First-principles data

According to r²SCAN+rVV10, monoclinic Rb₆AuI₂Br₃ (space group C2/m, no. 12) has a 4p-projected electron count per Rb site in the occupied bands of 6.0, a DOS-weighted average of E − E_VBM over occupied Rb 4p states of -9.79 eV, a 5d-projected electron count per Au site in the occupied bands of 10, a DOS-weighted average of E − E_VBM over occupied Au 5d states of -0.93 eV, a 5p-projected electron count per I site in the occupied bands of 5.7 and a DOS-weighted average of E − E_VBM over occupied I 5p states of -0.88 eV.